Calculated properties

crystal	symmetry	system	method	50% thermal conductivity accumulation frequency [cm^-1]	90% thermal conductivity accumulation frequency [cm^-1]
Mg2Al2Te2Se3	P-3m1	T = 300 K	r2SCAN+rVV10	56	99
AgCr3O8	C2/m	T = 600 K	r2SCAN+U	74	337
ZnMnIn4S8	Cm	at 600 K	r2SCAN+rVV10	44	91
IrSe2F	C2/m	T = 600 K	DFT (r2SCAN)	55	121
KLi4NbO5	P-1	T = 600 K	DFT (r2SCAN)	67	341
Sr4SnS5	I4	T = 300 K	r2SCAN+rVV10	37	133
Cu2ZnGeTe3S	Cm	at 300 K	r2SCAN+rVV10	35	71
SnGeS2	Pmc21	at 300 K	r2SCAN+rVV10	47	119
RbCrSe2	R3m	T = 300 K	DFT (r2SCAN)	61	130
A15 Nb3Ir	-	T = 600 K	DFT (r2SCAN)	102	205
chalcopyrite cadmium tin arsenide	-	T = 600 K	r2SCAN+rVV10	28	79
chromium(III) oxide	R-3c	T = 300 K	r2SCAN+U	112	270
strontium yttrium tantalate	P2_1/c	T = 600 K	DFT (r2SCAN)	60	234
Ca3BiP	Pnma	T = 300 K	r2SCAN+rVV10	107	238
RaFe2Se4	I4/m	at 600 K	r2SCAN+rVV10	73	264
double perovskite Ca2FeSbO6	-	T = 300 K	r2SCAN+U	85	206